Simulation summary

Fr2NaEuF6 in Fm-3m by HSE06 hybrid DFT -> theoretical VBM–CBM gap 5.2 eV
Zr3Rh2IrZn3 in P-62m by r2SCAN meta-GGA -> distance between the nearest iridium and zinc atoms 2.57 angstrom, distance between the nearest rhodium and zinc atoms 2.64 angstrom, distance between the nearest zirconium and rhodium atoms 2.78 angstrom
Ca5RhAg4 in P4/mmm by r2SCAN meta-GGA -> Drude plasma frequency 4.92 eV, √⟨v_F²⟩ 5.90 ×10⁵ m/s, λ × ρ0 14.2 ×10⁻¹⁶ Ω m², lowest plasma frequency ωp 4.69 eV, largest principal plasma frequency 5.35 eV, ρλ product along the best axis 12.6 ×10⁻¹⁶ Ω m²
CaFeSi4O10 in P4/ncc by HSE06 hybrid DFT -> theoretical smallest valence-to-conduction band separation at the same k-point 4.57 eV
MnH2Br6 in C2/c by r2SCAN+U+rVV10 -> mean-field critical temperature 36 K, ΘCW 36 K, magnon bandwidth W 9.7 meV
Ba4In2Te2Se5 in P4/mbm by r2SCAN+rVV10 -> hole effective mass mh* in the (001) plane 0.94 mₑ, c-axis hole mass mh,c 3.9 mₑ
Pb10ZnCr6Si2O32F2 in P-1 by r2SCAN meta-GGA -> per-atom electron population of the occupied Pb(6s) states 1.8, band center ε_6s − E_VBM of occupied Pb states -4.95 eV, per-atom electron population of the occupied Pb(6p) states 0.8, band center ε_6p − E_VBM of occupied Pb states -3.05 eV, per-atom electron population of the occupied Zn(3d) states 9.9, band center ε_3d − E_VBM of occupied Zn states -3.86 eV
BaNb3O7N in Cm by r2SCAN meta-GGA -> electron band mass 0.84 mₑ
Ta3Nb2W4 in C2/m by r2SCAN meta-GGA (remark: metallic, and in good metals electrons carry most of the heat) -> B/G 3.32, vl 4.61 km/s, shear-wave speed cs 2.13 km/s, average acoustic velocity 2.40 km/s, θD 279 K, minimum lattice thermal conductivity 0.75 W/m-K
RuAu5Zn6 in Cmmm by r2SCAN meta-GGA -> 450 nm reflectance 56 %, 550 nm reflectance 56 %, 633 nm reflectance 62 %, 650 nm reflectance 64 %
TbAu2In in Fm-3m by r2SCAN meta-GGA -> density of states at the Fermi level 0.38 per eV per atom
Pt2InSn in P-6m2 by r2SCAN meta-GGA -> volume per atom 20 A^3/atom
MnAmSbO6 in P-31c by r2SCAN+U -> me* (DOS) 2.8 mₑ, CB effective density of states at 300 K 1.1e+20 cm⁻³, energy offset of the next same-spin conduction band 0.05 eV, opposite-spin CB edge relative to the overall CB minimum 1.22 eV, hole effective mass mp* 7.2 mₑ, hole DOS mass mdh 7.0 mₑ
C4S6 in P21/c by r2SCAN+rVV10 shifted to the HSE06 gap -> index of refraction at 23° to the a-axis for a wavelength of 589 nm 2.51, refractive index at 42° from [001] at a wavelength of 589 nm 2.53, RI at 589 nm (along b) 3.02
C7H8N2O4S in P-1 by r2SCAN+rVV10 -> C45 0.6 GPa, C46 2.3 GPa, C56 0.6 GPa
AgCrHfSe4 in Imma by r2SCAN meta-GGA -> modulus of rigidity 22.0 GPa, modulus of elasticity 59.6 GPa, Poisson ratio (ν) 0.36, ρ_calc 6.58 g/cm^3, bulk modulus under hydrostatic loading 68.7 GPa, universal anisotropy index A^U 0.68
L10 FeAu by r2SCAN meta-GGA -> average interband dielectric loss factor ε″ over the 800–2500 nm band 22
Zr2Pt2Zn15 in R-3m by r2SCAN meta-GGA -> Fermi-level density of states g(EF) in the presence of SOC 0.29 per eV per atom, SOC-corrected cohesive energy 2.59 eV/atom
Cu3(TeO3)2Br2 in C2/m by r2SCAN+rVV10 shifted to the HSE06 gap -> optical absorption edge at 1 μm⁻¹ (direct transitions only) 3.39 eV, theoretical absorption edge offset above Eg 0.34 eV, optical absorption edge at 10 μm⁻¹ (direct transitions only) 3.43 eV, α_dir(589 nm) 0.00 per μm, ideal PCE at 0.5 μm absorber thickness (direct transitions only) 1.7 %
ZrSe2IBr in P-1 by r2SCAN+rVV10 -> effective mass of electrons in the layer plane 3.1 mₑ, me* (DOS) 4.7 mₑ, CB effective density of states at 300 K 2.6e+20 cm⁻³, energy distance from the lowest conduction band to the next 0.52 eV, hole effective mass mp* 1.9 mₑ, hole eff. mass (in-plane) 2.3 mₑ
YRhPdSn in F-43m by r2SCAN meta-GGA -> wavelength of the reflectance dip 400 nm, reflectance R(λ_dip) 33 %
Tl4Tb3YS8 in R-3m by r2SCAN+rVV10 -> energy separation ΔE to the next valence band 0.78 eV
ZrMn2Al5 in I4/mmm by r2SCAN meta-GGA -> unscreened intraband plasma energy 3.03 eV, lowest of the three principal unscreened plasma energies 2.05 eV, lowest plasmon energy ħω_pl 17.14 eV, solar-weighted absorptance of an optically thick sample 44 %, light transmittance τv of a 10 nm layer 20 %, width of the photon-energy range with hyperbolic dispersion 0.00 eV
La2Au3Ge in Pmm2 by r2SCAN meta-GGA (remark: metallic, and in good metals electrons carry most of the heat) -> B/G 3.15, vl 3.33 km/s, shear-wave speed cs 1.57 km/s, average acoustic velocity 1.77 km/s, θD 182 K, minimum lattice thermal conductivity 0.43 W/m-K
La4Ni3Al16 in P4/mmm by r2SCAN meta-GGA -> average La Bader charge 0.98 e, average Ni Bader charge -2.48 e, average Al Bader charge 0.22 e
Ni7As2Te in I4/mmm by r2SCAN meta-GGA -> unscreened intraband plasma energy 4.30 eV, lowest of the three principal unscreened plasma energies 1.96 eV, lowest plasmon energy ħω_pl 20.88 eV, −Re(ε)/Im(ε) at a wavelength of 633 nm 0.21, solar-weighted absorptance of an optically thick sample 42 %, light transmittance τv of a 10 nm layer 34 %
Cs5Ga3Se7 in C2/m by r2SCAN+rVV10 -> electron band mass 1.10 mₑ
Sn6TeSe3S2 in C2/m by r2SCAN+rVV10 -> 450 nm reflectance 52 %, 550 nm reflectance 53 %, 633 nm reflectance 52 %, 650 nm reflectance 52 %
Cs2MgPo2 in Ibam by r2SCAN+rVV10 -> Mg quadrupolar coupling constant CQ (absolute value) 1.67 MHz, highest NQR transition frequency for Mg 0.479 MHz, polonium electric field gradient (Vzz) -22.9 ×10²¹ V/m², asymmetry parameter of the electric field gradient at Po 0.17
1111-type CaFeAsF by r2SCAN shifted to the HSE06 gap -> RI (long-wavelength limit) 3.12, ε∞ 9.73, index of refraction at 589 nm 4.01, Δn(λ → ∞) 0.895, birefringence at 589 nm 1.525, optical absorption edge at 1 μm⁻¹ (direct transitions only) 1.12 eV
BaMgMnF7 in P21/c by r2SCAN+U -> electron effective mass along [101] 5.4 mₑ, electron effective mass along the b axis 18 mₑ
Ba3As2S8 in P21/c by r2SCAN+rVV10 -> volume per atom 27 A^3/atom